r2SCAN+rVV10 run on amorphous SiO2 surface bearing 4.1 OH groups per nm², reaction C2H6ClSi* + H2 → C2H7ClSi + H* at a full inhibitor layer of dichlorodimethylsilane (bound by SiMe2Cl2 + H* → SiC2H6Cl* + HCl; 2.8 per nm²), supercell area of 1.45 nm² (remark: one patch of a glass that a learned potential made; the slab has a lower form) finished: dTS(Si–H) of the bond formed in the reaction = 1.65 Å, dTS(H–O) of the bond formed in the reaction = 1.23 Å, H-H separation in the transition state, bond broken in the reaction = 1.00 Å, dTS(Si–O) of the bond cleaved in the reaction = 1.93 Å, lower bound on the magnitude of the imaginary vibrational frequency at the transition state = 1166 cm^-1, zero-point energy correction to the transition-state energy relative to the separated reactants = 0.13 eV